single gas-phase pair of neutral H and Cd atoms, most stable electronic state found, E = 0 for the dissociated atoms | scalar-relativistic LDA (remark: not checked against measurements) | interaction energy (0.05 Å apart): 9011.8 eV | interaction energy (0.07 Å apart): 5628.6 eV | interaction energy (0.1 Å apart): 3274.2 eV | interaction energy (0.125 Å apart): 2262.2 eV | interaction energy (0.15 Å apart): 1643.8 eV | interaction energy (0.2 Å apart): 971.6 eV
single Sn atom on freestanding monolayer h-BN with one B vacancy, at the relaxed adatom position | r2SCAN+rVV10 (remark: this method missed its lab check) | distance from the sheet's mid-plane: 1.41 Å
the transition state of the gas-phase reaction Si(CH3)2(N(CH3)2)2 + SiH(OSiH3)3 → SiH(CH3)2(N(CH3)2) + Si(OSiH3)3(N(CH3)2), singlet path; second reactant: a molecular model of a hydride; surface modeled: silica | ωB97X-D3(BJ) | Si-N distance (forming bond): 1.79 Å | Si-N Mayer bond order (forming bond): 0.91
TiN(111), with a full layer of O in the places of the next N, band of the symmetric Ti-O stretch of O bonded to three Ti (the highest in wavenumber of 3 such; one mode per cell), cell area 0.9 nm² | r2SCAN+rVV10 (remark: not checked against measurements; an idealized termination) | infrared intensity (per cell, field normal to the surface): 140 km/mol